DFT results

Compound	Theory	Remark	Result
individual Bi adatom at the Ag(111) B-step with triangular microfacets	transition-state theory on r²SCAN+rVV10	this method missed its lab check on barriers; the prefactor is assumed, and may be tenfold off; only a scale, as the barrier is under 3 kT	step-down rate per path via exchange with a step-edge atom at 25 °C 9.2e+11 s⁻¹; step-down rate per path via exchange with a step-edge atom at 100 °C 9.7e+11 s⁻¹; step-down rate per path via exchange with a step-edge atom at 250 °C 1e+12 s⁻¹; step-down rate per path via exchange with a step-edge atom at 400 °C 1.1e+12 s⁻¹
a single Ta adatom at a B step (with a triangular microfacet) of Hf(0001)	transition-state theory on PBEsol	the same calculation in r2SCAN+rVV10 missed its lab check on barriers; the search for paths was incomplete; the adatom is metastable, as it's lower once it enters or rearranges the surface; a saddle lies slightly off the traced path; the prefactor is assumed, and may be tenfold off; only a scale, as the barrier is under 3 kT	step-down rate per path via exchange with a step-edge atom at 25 °C 4.6e+11 s⁻¹; step-down rate per path via exchange with a step-edge atom at 100 °C 5.7e+11 s⁻¹; step-down rate per path via exchange with a step-edge atom at 250 °C 7.1e+11 s⁻¹; step-down rate per path via exchange with a step-edge atom at 400 °C 8.1e+11 s⁻¹
individual Sn adatom at the Cu(111) B-step with triangular microfacets	transition-state theory on r²SCAN+rVV10	this method missed its lab check on barriers; the prefactor is assumed, and may be tenfold off	step-down rate per path via exchange with a step-edge atom at 25 °C 2.9e+10 s⁻¹
single Ru adatom at a square-microfacet (A-type) step on Ru(0001) with Ge occupying every third site along its edge	transition-state theory on PBEsol	the same calculation in r2SCAN+rVV10 missed its lab check on barriers; functionals disagree on its spin; the added element's arrangement is assumed; the prefactor is assumed, and may be tenfold off	step-down rate per path via exchange with a step-edge atom at 25 °C 500 s⁻¹; step-down rate per path via exchange with a step-edge atom at 100 °C 47000 s⁻¹; step-down rate per path via exchange with a step-edge atom at 250 °C 8.3e+06 s⁻¹; step-down rate per path via exchange with a step-edge atom at 400 °C 1.5e+08 s⁻¹
individual Al adatom at the Mg(0001) B-step with triangular microfacets	transition-state theory on r²SCAN+rVV10	this method missed its lab check on barriers; the adatom is metastable, as it's lower once it enters or rearranges the surface; the prefactor is assumed, and may be tenfold off; only a scale, as the barrier is under 3 kT	step-down rate per path via exchange with a step-edge atom at 25 °C 1.8e+12 s⁻¹; step-down rate per path via exchange with a step-edge atom at 100 °C 1.9e+12 s⁻¹; step-down rate per path via exchange with a step-edge atom at 250 °C 1.9e+12 s⁻¹; step-down rate per path via exchange with a step-edge atom at 400 °C 1.9e+12 s⁻¹
single Cr adatom at a close-packed step of Ir(100)	transition-state theory on RPBE with r²SCAN+rVV10's prefactor	the same calculation in r2SCAN+rVV10 missed its lab check on barriers; the prefactor is assumed, and may be tenfold off	step-down rate per path via exchange with a step-edge atom at 25 °C 1e-08 s⁻¹; step-down rate per path via exchange with a step-edge atom at 100 °C 0.00015 s⁻¹; step-down rate per path via exchange with a step-edge atom at 250 °C 7.7 s⁻¹; step-down rate per path via exchange with a step-edge atom at 400 °C 3200 s⁻¹